Computed values

compound, system, functional, remark, result
"amorphous Si3N4 (NH2: 4.3 nm⁻², NH: 4.3 nm⁻²)", "surface N atom (bonded to 2 H and Si, and to Hf of the adsorbate; 0.1 Å above the adsorbate-free surface's top heavy atom) beside intact adsorbed HfCl4, coverage 0.86 per nm²", HSE06 ΔSCF on r2SCAN+rVV10 geometries, "its lab check passed, but had no case like this; one small patch, and a learned potential made the glass; the surface is metastable, as it has a lower form", "core-level N 1s binding energy (from the vacuum level of the adsorbate-free surface, calibrated to one measured line) 403.45 eV; core-level N 1s binding-energy shift (relative to the substrate's own line) 2.37 eV"
"hydroxylated α-cristobalite SiO2(101) (single silanols, 4.9 OH/nm²)", "N atom (in C16H41HfN4; bonded to H, 2 C and Hf; donating an H bond to O) of reacted Hf(NEt2)4 (turned into C16H41HfN4 (with H from the slab, on O)), coverage 0.61 per nm²", r2SCAN ΔSCF on r2SCAN+rVV10 geometries, "its lab check passed, but had no case like this; other products may be lower", "core-level N 1s binding energy (from the vacuum level of the adsorbate-free surface, calibrated to one measured line) 404.75 eV"
"Ru(0001), with a quarter layer of O in hcp hollows (2×2)", "N atom (in C6H18N3Sn; bonded to 2 C and Sn; N-C 1.41 to 1.45 Å, N-Sn 2.12 Å) of reacted Sn(NMe2)4 (split into C6H18N3Sn (on Ru) and C2H6N (on Ru)), coverage 0.99 per nm²", RPBE ΔSCF on r2SCAN+rVV10 geometries, "its lab check passed, but had no case like this; other products may be lower", "core-level N 1s binding energy (from the Fermi level, calibrated to one measured line) 397.59 eV"
bare TiN(100) surface, "surface N atom (bonded to 5 Ti, and to Mo of the adsorbate; 0.1 Å below the adsorbate-free surface's top heavy atom) beside intact adsorbed MoO2Cl2, coverage 0.86 per nm²", RPBE ΔSCF on r2SCAN+rVV10 geometries, "its lab check passed, but had no case like this", "core-level N 1s binding energy (from the Fermi level, calibrated to one measured line) 397.87 eV; core-level N 1s binding-energy shift (relative to the substrate's own line) 0.65 eV"
"HfO2(001) (monoclinic, hydroxylated, bridging OH at 7.6 nm⁻²)", "N atom (in C9H24HfN3; bonded to 2 C and Hf, and to Hf of the surface) of the adsorbed product of the step O-H* + Hf(NEtMe)4 → O-Hf(NEtMe)3* + HNEtMe, coverage 0.95 per nm²", PBEsol ΔSCF on r2SCAN+rVV10 geometries, "its lab check passed, but had no case like this; the product may have lower forms", "core-level N 1s binding energy (from the vacuum level of the adsorbate-free surface, calibrated to one measured line) 402.88 eV"